compound; space group; system; method; remark; result
amorphous InGaZnO4 cooled from the melt at 270 K/ps; -; "In atom (neighbours O at 2.10, 2.11, 2.12, 2.12 and 2.29 Å; nearest metal Ga at 3.33 Å; 2.24 Å from the defect) at an O vacancy (charge +2; the missing O was bonded to 3 In and 1 Ga; nearest metals In at 2.0 Å, In at 2.2 Å, Ga at 2.8 Å, In at 2.8 Å and In at 3.5 Å)"; LAK on r2SCAN geometries; "such values missed their lab check, which had only other elements; a learned potential made the glass; the structure isn't a minimum in HSE06; includes a lasting rearrangement of the glass"; "¹¹⁵In C_Q 171 MHz; quadrupole asymmetry parameter η 0.87"
gas-phase abstraction Si(CH3)3(N(CH3)2) + OH → Si(CH3)3(N(CH2)(CH3)) + H2O; -; -; ωB97X-D3(BJ); -; "Δ_rS(298 K, 1 bar) 15.4 J/(mol K); reaction zero-point energy change ΔE_ZPE -2.4 kJ/mol"
(101) surface of α-cristobalite SiO2 with a single-silanol density of 4.9 nm⁻²; -; "Ru atom (in a molecule with no bond to the surface; bonded to 10 C) of intact adsorbed (benzene)(1,3-cyclohexadiene)ruthenium, areal coverage of 0.61 per square nanometer"; r2SCAN ΔSCF on r2SCAN+rVV10 geometries; "not checked against measurements; less sure for a transition metal in a compound"; "core-level Ru 3d5/2 binding-energy shift (relative to Ru bonded to 10 C in gaseous Ru(C6H6)(chd)) 0.17 eV; initial-state part of the Ru 3d5/2 shift (relative to Ru bonded to 10 C in gaseous Ru(C6H6)(chd)) 0.75 eV; final-state (screening) part of the Ru 3d5/2 shift (relative to Ru bonded to 10 C in gaseous Ru(C6H6)(chd)) -0.58 eV"
Al3 Pt5; Pbam, No. 55; after r2SCAN structural relaxation, unit cell with c < a < b; r2SCAN + spin-orbit coupling; -; Fermi velocity averaged over the Fermi surface 5.29 ×10⁵ m/s